We ran optB88-vdW//rev-vdW-DF2 on Si₃H₈* → SiH₃SiH₂SiH₂* + H* on Ru/Si-terminated CsCl-type RuSi(110) with 12.3 O/nm² preadsorbed (A = 0.97 nm²) (remark: the same calculation in rev-vdW-DF2 missed its lab check on clean surfaces' barriers; the layer has a lower arrangement that the search missed; the surface itself rearranges; counts from the reactant's rearranged layer; the search may have missed a lower arrangement of the layer; may include a further rebuilding of the surface; any barrier to entering the layer is left out) and found that its apparent activation barrier, referenced to the gas-phase reactant is 0.01 eV. When gaseous AsHBr2 (name: dibromoarsine) is calculated with binary-encounter-Bethe (BEB) theory on G0W0 levels//ωB97X-D3(BJ) (remark: this method missed its lab check), the peak electron-impact TICS is 13.1 Å². We ran PBEsol on HSE06 geometries on Pd on Hf's site in monoclinic HfO2 (P21/c) (charge +1, spin 1/2, about C1 symmetry, nucleus: O with 1 Pd at 1.97 Å and 3 Hf at 2.16 to 2.30 Å, 3.97 Å from the atom with the most spin) and found that its Fermi contact hyperfine coupling a_iso of ¹⁷O is 2.11 MHz, its ¹⁷O dipolar hyperfine coupling T (A∥ = a_iso + 2T) is 3.18 MHz, its ¹⁷O quadrupolar coupling constant CQ is -6.10 MHz and its net unpaired spin inside the atomic Voronoi polyhedron is 0.013 electrons. When BAs (F-43m) with Cd on 3.12% of the B sites (1.1×10²¹ cm⁻³) (periodic array of neutral dopants, at the undoped r2SCAN lattice, no spin-orbit coupling) is calculated with r²SCAN (remark: not checked against measurements; the mass is rough, as the band is strongly mixed), the carrier group velocity at the Fermi surface divided by that of the pristine host band, corrected for the array's zone folding is 0.89. When C on Si's site next to Pt on Si's site in diamond cubic Si (Fd-3m) (in its lowest form at each charge) is calculated with DD-r²SCAN, the algebraically smallest eigenvalue of Pij, the elastic dipole tensor, in the 0 charge state (positive if the crystal expands) is -23.3 eV, the second-largest principal component of the elastic dipole tensor for charge state 0 (positive if the defect expands the lattice) is -23.3 eV and the elastic dipole tensor, max. principal value (q = 0, > 0 for expansion) is -4.7 eV. We ran rev-vdW-DF2 on HCHO* dissociation to HCO* and H* on the Ir(111) surface at a Cp precoverage of 1.9 nm⁻² (A = 1.61 nm²) (remark: the layer has a lower arrangement that the search missed; the saddle is mainly another motion than the bond's breaking) and found that its C-H bond length in the transition state (breaking bond) is 1.17 Å, its absolute value of the transition-state imaginary frequency, frozen slab is 159 1/cm, its net charge on the adsorbate at the saddle point (Bader partitioning) is -0.51 e and its ZPE(TS) − ZPE(reactant state) is -0.08 eV. When the aqueous oxidation of the Si-Si bond of SiH3-SiH3 (a cluster model of silicon) by H2O2 (4 further explicit waters, etchant at 1 mol/L, multistep oxidation) is calculated with ωB97M-V/C-PCM//B3LYP-D4 (remark: this method missed its lab check), the relative Gibbs energy of the pre-reactive complex (25 °C, separated reactants as zero) is 32.5 kJ mol⁻¹, the Gibbs energy of the uncleaved intermediate referenced to infinitely separated reactants at 25 °C is 108.7 kJ mol⁻¹, the G_rel of TS2 (Si–O formation + Si–Si scission + O–O scission + H transfer, 25 °C, zero at isolated reactants) is 133.4 kJ mol⁻¹ and the Gibbs free energy of the product complex relative to the separated reactants at 25 °C is -477.9 kJ mol⁻¹. We ran r²SCAN+rVV10 on the band of the symmetric Mo-Cl stretch of Cl bonded to Mo (one mode per cell) at the reacting site before the step O-MoCl4* + H2S → O-MoCl3(SH)* + HCl (earlier: MoCl5 binds at O-H and loses Cl as HCl) on OH-terminated α-cristobalite SiO₂(101) with 4.9 single Si-OH groups per nm² (simulation cell of 1.6 nm²) and found that its ⟨d⟩ of the stretching bonds is 2.256 Å and its Cartesian harmonic force constant k coupling the two atoms along their bond is 13.8 eV/Å². When a C3≡Si• dangling bond near the Al₂O₃/4H-SiC(0001) interface (0.9 Å into the 4H-SiC from interface 1, the Si face, (0001), of 4H-SiC against Al2O3, total charge 0, reaction: Si• + H2 → Si-H + H) is calculated with r²SCAN (remark: one path at one site in one model; the same calculation in HSE06 missed its lab check), the reaction energy referenced to isolated reactants, with the products fully separated is 0.90 eV. We ran DD-PBE0 on HSE06 geometries on an Ir interstitial defect (Irᵢ) in alpha-alumina (charge 0, spin 1/2, about C1 symmetry, nucleus: Al with 5 O at 1.80 to 2.02 Å, 2.4 Å from the atom with the most spin) (remark: this charge is never the stable one; the isotropic part lacks core polarization) and found that its isotropic component of the aluminum-27 hyperfine interaction is -22.4 MHz and its axial part b of the aluminum-27 hyperfine interaction (A∥ = A_iso + 2b) is -0.53 MHz. When Ar segregated at the Σ5 (210)[001] symmetric tilt grain boundary in bcc Mo (1 solute atom per 0.89 nm²) is calculated with GGA-PBEsol (remark: only its sign in r2SCAN was checked against measurements), the Rice-Wang embrittlement energy per solute atom, signed negative for embrittlers and positive for cohesion enhancers, solute at its lowest-energy site on either fracture surface is -6.27 eV. When a reconstructed, initially bare β-Si₃N₄(0001) surface with 1.3 HF/nm² adsorbed (cell area 1.50 nm²) is calculated with RPBE//r²SCAN+rVV10, the shift of the vacuum level from the unmodified surface, relative to the potential deep in the slab is -0.38 eV.